First-principles data

1. wurtzite GaN co-doped with Be (12.5% of cation sites) and Si (12.5% of cation sites), relaxed lattice parameters and positions (zero stress), one Ga₃₆Be₆Si₆N₄₈ SQS, no configurational averaging: r2SCAN+rVV10 mean basal-plane Born effective charge of Ga (⊥ c) 2.62 e, mean Z*zz of Ga (z ∥ c) 2.76 e, mean basal-plane Born effective charge of Si (⊥ c) 3.15 e, mean Z*zz of Si (z ∥ c) 3.30 e, mean basal-plane Born effective charge of Be (⊥ c) 1.85 e, mean Z*zz of Be (z ∥ c) 1.91 e
2. HfO₂ in the tetragonal P42/nmc structure with Ga replacing 18.8% of the cations, charge-balanced by vacancies on 4.69% of the O sites, relaxed lattice parameters and positions (zero stress), one Hf₂₆Ga₆O₆₁ SQS, no configurational averaging: r2SCAN+rVV10 (remark: the tetragonal cell is distorted, and is tetragonal only on average) average dynamical charge of Ga, Born (transverse) 3.32 e, average dynamical charge of Hf, Born (transverse) 5.08 e, average dynamical charge of O, Born (transverse) -2.49 e